Within GGA-PBEsol, Al₂B₃N₅ (R3m) (+3% uniaxial strain along [0001]) is found to have a CBM effective mass of 0.46 m_e. Within r2SCAN+D4, SiO₂ (C2) is found to have a CBM effective mass of 0.58 m_e. When SiO2 (amorphous) is measured, the electron mass is 0.5 m_e (film, tunnelling effective mass, thermally grown thin oxide, Fowler-Nordheim tunnelling). HfZr2TiO8 (C222) (+3% biaxial strain in the (001) plane, other dimensions held) was studied in LAK, where its CBM effective mass equals 1.16 m_e. ordered Cs₀.₅Rb₀.₅GeCl₃ (Pm) was studied in GGA-PBEsol, where its CBM effective mass equals 1.16 m_e. HfSi3C4 (P3m1) was studied in LDA, where its CBM effective mass equals 0.84 m_e. Within GGA-PBE, GeO2 (C2/c) (+1.6% biaxial strain in the (001) plane, other dimensions held) is found to have a CBM effective mass of 0.48 m_e. ordered PbZr₀.₅Ti₀.₅O₃ (P4/mmm) was studied in WC (remark: doubtful), where its CBM effective mass equals 0.75 m_e. Within LDA, GaAl3P2As2 (Pm) (+2.4% uniaxial strain along [001], other dimensions held) (remark: doubtful) is found to have a CBM effective mass of 0.14 m_e. PbTiO₃ (Amm2) was studied in r²SCAN, where its CBM effective mass equals 0.90 m_e. Within GGA-PBEsol, ordered Ga₀.₈Al₀.₂P (R3m) (+2.25% shear strain between [11-20] and [1-100]) is found to have a CBM effective mass of 0.38 m_e. Rb₂SnBr₃I₃ (Fmm2) was studied in GGA-PBE, where its CBM effective mass equals 0.30 m_e. Within GGA-PBEsol, a 2D sheet of ordered GeS₀.₅Se₀.₅ (remark: doubtful) is found to have a CBM effective mass of 0.15 m_e. Within GGA-PBEsol, Cd2SSe (R3m) is found to have a CBM effective mass of 0.07 m_e. Within GGA-PBEsol, ordered K₀.₅Na₀.₅O₄I (R3̄m) is found to have a CBM effective mass of 0.59 m_e. BaPbZr₂O₆ (Pmm2) (-1.5% biaxial strain in the (001) plane) was studied in rSCAN, where its CBM effective mass equals 0.67 m_e. Within GGA-PBE, a sheet of Sn2GeSe6 (+1.5% biaxial strain in its plane) is found to have a CBM effective mass of 0.31 m_e.